DFT results

* gas-phase dissociative ionization e⁻ + Ge(CH2Ph)Cl3 → GeCl3 + CH2Ph⁺ + 2 e⁻: PBE0-D3(BJ)//ωB97X-D3(BJ) (remark: not checked against measurements) thermochemical threshold at 0 K 10.01 eV
* electron-induced dipolar dissociation of gaseous CFCl into Cl⁻ and CF⁺: r2SCAN-D4//ωB97X-D3(BJ) (remark: not checked against measurements) thermochemical threshold at 0 K 9.37 eV
* gas-phase dissociative electron attachment e⁻ + NEtMe2 → NEtMe + CH3⁻, parent molecule: ethyldimethylamine: ωB97M-V//ωB97X-D3(BJ) (remark: not checked against measurements) thermochemical threshold at 0 K 3.18 eV
* gas-phase dissociative electron attachment e⁻ + SeMe(CF3) → Se(CF3) + CH3⁻: PBE0-D3(BJ)//ωB97X-D3(BJ) (remark: not checked against measurements) thermochemical threshold at 0 K 2.87 eV
* gas-phase dissociative electron attachment e⁻ + GaMe2(NC4H8) → GaMe(NC4H8)⁻ + CH3, ligand: pyrrolidino: ωB97M-V//ωB97X-D3(BJ) (remark: not checked against measurements) thermochemical threshold at 0 K 1.99 eV
* electron-induced fragmentation of gas-phase CaF into F⁺, a neutral calcium atom and 2 outgoing electrons: ωB97M-V//ωB97X-D3(BJ) (remark: not checked against measurements) thermochemical threshold at 0 K 22.78 eV
* gas-phase ion-pair formation e⁻ + CoCl2(tmeda) → CoCl(tmeda)⁺ + Cl⁻ + e⁻, tmeda: tetramethylethylenediamine: ωB97M-V//ωB97X-D3(BJ) (remark: not checked against measurements) thermochemical threshold at 0 K 6.20 eV
* the gas-phase dissociative ionization e⁻ + CrCp → Cr + Cp⁺ + 2 e⁻: PBE0-D3(BJ)//ωB97X-D3(BJ) (remark: not checked against measurements) thermochemical threshold at 0 K 10.51 eV
* gas-phase dissociative ionization e⁻ + Sn(NHMe)(NEtMe) → Sn(NEtMe) + NHMe⁺ (rearranged) + 2 e⁻: r2SCAN-D4//ωB97X-D3(BJ) (remark: not checked against measurements) thermochemical threshold at 0 K 8.91 eV
* dissociative electron capture by gaseous GeClBr to give GeBr⁻ and atomic chlorine: PBE0-D3(BJ)//ωB97X-D3(BJ) (remark: not checked against measurements) thermochemical threshold at 0 K 2.62 eV
* the gas-phase dissociative electron attachment e⁻ + IrO2I → IrO2⁻ + I: ωB97M-V//ωB97X-D3(BJ) (remark: not checked against measurements) thermochemical threshold at 0 K -1.16 eV
* electron-impact fragmentation of Hf(NH<sub>2</sub>)<sub>2</sub> gas into the positive ion Hf(NH<sub>2</sub>)⁺ and the negative ion NH<sub>2</sub>⁻: ωB97M-V//ωB97X-D3(BJ) (remark: not checked against measurements; the spin-orbit correction may lower a closed shell slightly too much; spin-contaminated) thermochemical threshold at 0 K 10.00 eV
* the gas-phase dissociative electron attachment e⁻ + BCl(OH)2 → BCl(OH)⁻ (as loosely held pieces) + OH: B2GP-PLYP-D3(BJ)//ωB97X-D3(BJ) (remark: not checked against measurements) thermochemical threshold at 0 K 4.32 eV
* gas-phase DI channel e⁻ + MoO<sub>2</sub> → 2e⁻ + MoO⁺ + O: B2GP-PLYP-D3(BJ)//ωB97X-D3(BJ) (remark: not checked against measurements; a ground state's spin is unsure) thermochemical threshold at 0 K 14.04 eV
* gas-phase dissociative ionization e⁻ + MoCl2(OMe) → MoCl(OMe) + Cl⁺ + 2 e⁻: B2GP-PLYP-D3(BJ)//ωB97X-D3(BJ) (remark: not checked against measurements) thermochemical threshold at 0 K 17.14 eV
* the gas-phase dissociative electron attachment e⁻ + BCl(NEt2) → BCl + NEt2⁻: B2GP-PLYP-D3(BJ)//ωB97X-D3(BJ) (remark: not checked against measurements) thermochemical threshold at 0 K 3.09 eV
* gas-phase dissociative electron attachment e⁻ + ZrCp2Cl2 → ZrCpCl2 + Cp⁻: PBE0-D3(BJ)//ωB97X-D3(BJ) (remark: not checked against measurements) thermochemical threshold at 0 K 1.93 eV
* the gas-phase dissociative ionization e⁻ + HfCpCl2 → HfCpCl⁺ + Cl + 2 e⁻: r2SCAN-D4//ωB97X-D3(BJ) (remark: not checked against measurements) thermochemical threshold at 0 K 11.81 eV
* the gas-phase dissociative electron attachment e⁻ + MoO2(OH) → MoO2 + OH⁻: r2SCAN-D4//ωB97X-D3(BJ) (remark: not checked against measurements) thermochemical threshold at 0 K 3.25 eV
* the gas-phase dissociative electron attachment e⁻ + Hf(tBu)(OMe)3 → Hf(OMe)3⁻ + tBu: PBE0-D3(BJ)//ωB97X-D3(BJ) (remark: not checked against measurements) thermochemical threshold at 0 K 2.45 eV
* the gas-phase dissociative ionization e⁻ + Fe(PF3)3 → Fe(PF3)2⁺ + PF3 + 2 e⁻: PBE0-D3(BJ)//ωB97X-D3(BJ) (remark: not checked against measurements) thermochemical threshold at 0 K 7.81 eV
* appearance of O⁺ from gaseous WO<sub>2</sub>H under electron impact (co-products: W(O)H + 2 e⁻): ωB97M-V//ωB97X-D3(BJ) (remark: not checked against measurements) thermochemical threshold at 0 K 21.00 eV
* gas-phase ion-pair formation e⁻ + Ni(CO)(CNMe) → Ni(CO)⁺ + CNMe⁻ (as loosely held pieces) + e⁻, CNMe: methyl isocyanide: PBE0-D3(BJ)//ωB97X-D3(BJ) (remark: not checked against measurements; the double hybrid and the other functionals disagree) thermochemical threshold at 0 K 9.75 eV
* gas-phase dissociative ionization e⁻ + ZnCl2(OMe2) → ZnCl(OMe2) + Cl⁺ + 2 e⁻: PBE0-D3(BJ)//ωB97X-D3(BJ) (remark: not checked against measurements) thermochemical threshold at 0 K 17.54 eV
* the gas-phase dissociative ionization e⁻ + ScCl2 → ScCl + Cl⁺ + 2 e⁻: r2SCAN-D4//ωB97X-D3(BJ) (remark: not checked against measurements; a ground state's spin is unsure) thermochemical threshold at 0 K 18.10 eV
* electron-impact fragmentation of MoO(NH<sub>2</sub>)<sub>2</sub> gas into the positive ion MoO(NH<sub>2</sub>)⁺ and the negative ion NH<sub>2</sub>⁻: r2SCAN-D4//ωB97X-D3(BJ) (remark: not checked against measurements; a ground state's spin is unsure) thermochemical threshold at 0 K 10.60 eV
* gas-phase dissociative ionization e⁻ + BHMeCl → BHMe⁺ + Cl + 2 e⁻: ωB97M-V//ωB97X-D3(BJ) (remark: not checked against measurements) thermochemical threshold at 0 K 12.26 eV
* gas-phase DEA reaction SnF<sub>4</sub>(AsH<sub>3</sub>) + e⁻ → SnF<sub>3</sub>(AsH<sub>3</sub>) + F⁻: PBE0-D3(BJ)//ωB97X-D3(BJ) (remark: not checked against measurements) thermochemical threshold at 0 K 1.25 eV
* the gas-phase ion-pair formation e⁻ + InMe2(O2CH) → InMe(O2CH)⁺ + CH3⁻ + e⁻: PBE0-D3(BJ)//ωB97X-D3(BJ) (remark: not checked against measurements) thermochemical threshold at 0 K 9.52 eV
* appearance of Cl⁺ from gaseous TiOCl<sub>2</sub> under electron impact (co-products: TiOCl + 2 e⁻): CCSD(T)//ωB97X-D3(BJ) (remark: not checked against measurements; some of this molecule's thresholds have a large triples correction) thermochemical threshold at 0 K 17.67 eV
* electron-induced fragmentation of gas-phase SrS into S⁺, a neutral strontium atom and 2 outgoing electrons: B2GP-PLYP-D3(BJ)//ωB97X-D3(BJ) (remark: not checked against measurements) thermochemical threshold at 0 K 13.77 eV
* dissociative electron capture by gaseous BCl<sub>3</sub>(AsH<sub>3</sub>) to give BCl<sub>2</sub>(AsH<sub>3</sub>)⁻ and atomic chlorine: CCSD(T)//ωB97X-D3(BJ) (remark: not checked against measurements) thermochemical threshold at 0 K 3.32 eV